First-principles data

With WC, we obtain for In2AlP3 (P-3m1) (-3% biaxial strain in the (0001) plane) a D(E) averaged from about 0.2 eV below to about 0.2 eV above E_F of 0.490 states/eV per atom. With LAK, we obtain for D022 niobium trialuminide (I4/mmm, No. 139) (remark: doubtful: it includes the strain energy of another functional's geometry) a heat of formation of -0.50 eV per atom. Calculations on PtMoTiHf (I4/mmm, No. 139) with HSE yield a bulk modulus B of 188 GPa. With PET-OMAD-S (machine-learned potential), we obtain for Cd5PbTe2S4 (P1, No. 1) a Hill shear modulus of 9.98 GPa, an E_Hill of 27.85 GPa, a highest zone-center phonon frequency of the computed cell of 288.9 cm-1, a mixing enthalpy with respect to R3 PbCd5S6 and R3 PbCd5Te6 of 3.074 meV atom⁻¹, a Poisson's ratio (Voigt–Reuss–Hill average) of 0.396 and an isotropic aggregate V_P of 3.236 km s⁻¹.